DFT results

B_i at the Σ3 (112)[1-10] STGB in CsCl-type RuAl, one solute atom per 0.87 nm²; r2SCAN meta-GGA (remark: not checked against measurements; the host has moments that may be an artifact); lowest segregation energy relative to an interstitial site in bulk RuAl (negative = favored): -1.34 eV